First-principles data

B2 NdCd (-1% biaxial strain in the (110) plane) was studied in LAK, where its volume per atom equals 32.5 Å³/atom.